Computed values

[DFT (LDA)] Zn₅Sc₄Ca [P4/mmm], (110) face, 9.5 Å film: workfunction = 3.74 eV
[DFT-PBEsol] AlGaAu₂Ba [P4/nmm], (100) face, 4.6 Å film: surface energy γ = 0.82 J/m2
[DFT-PBEsol] GdCuIn [P-62m], (10-10) surface, 19.2 Å film: surface energy γ = 1.41 J/m2
[DD-r²SCANH] Rb₂GeF₆ [P6₃mc]: calculated largest Eg near the Fermi energy = 12.85 eV, calculated energy of the lowest unoccupied state relative to the highest occupied state = 12.85 eV